[r²SCAN] SrPd₂Ge₂ [P4/nmm]: interband ε2 (3 eV) = 4.2, interband ε2 (5 eV) = 7.2
[r²SCAN] LaYZnGa [F-43m]: interband ε2 (3 eV) = 12, interband ε2 (5 eV) = 5.9
[r²SCAN] Ti₂Pd₃Pt [Cmmm]: interband ε2 (0.5 eV) = 48, interband ε2 (0.75 eV) = 34, interband ε2 (1 eV) = 36, interband ε2 (1.25 eV) = 36, interband ε2 (1.5 eV) = 32, interband ε2 (2 eV) = 27
[r²SCAN] Y₈C₃NSe₃ [R-3m]: interband ε2 (0.5 eV) = 19, interband ε2 (0.75 eV) = 7.0, interband ε2 (1 eV) = 3.5, interband ε2 (1.25 eV) = 2.2, interband ε2 (1.5 eV) = 3.9, interband ε2 (2 eV) = 6.9
[r²SCAN] Zr [P63/mmc]: interband ε2 (0.5 eV) = 108, interband ε2 (0.75 eV) = 68, interband ε2 (1 eV) = 36, interband ε2 (1.25 eV) = 28, interband ε2 (1.5 eV) = 25, interband ε2 (2 eV) = 18
[r²SCAN] Zn₃GaAl [P6₃mc]: interband ε2 (0.5 eV) = 157, interband ε2 (0.75 eV) = 129, interband ε2 (1 eV) = 121, interband ε2 (1.25 eV) = 107, interband ε2 (1.5 eV) = 54, interband ε2 (2 eV) = 17
[r²SCAN] Ag5InSn [P4/mmm]: interband ε2 (0.5 eV) = 57, interband ε2 (0.75 eV) = 37, interband ε2 (1 eV) = 25, interband ε2 (1.25 eV) = 11, interband ε2 (1.5 eV) = 6.6, interband ε2 (2 eV) = 8.6
[r²SCAN] YAu2Si2 [I4/mmm]: interband ε2 (3 eV) = 18, interband ε2 (5 eV) = 7.1